1. antifluorite Li2S (space group Fm-3m): GGA-PBEsol crystallographic density D_x 1.688 g/cm³, average distance from each atom to its closest neighbor 2.449 Å, lattice constant a 5.655 Å, mean distance between the lithium site and the 4 closest atoms 2.449 Å [lab value: density 1.64 g/cm³, a = 5.72 Å (cF12)]
2. ordered Ga0.5Al0.5P (space group R3m): GGA-PBE crystallographic density D_x 3.154 g/cm³, average distance from each atom to its closest neighbor 2.383 Å, lattice constant a 3.895 Å, c 19.08 Å, mean distance between the phosphorus site and the 4 closest atoms 2.385 Å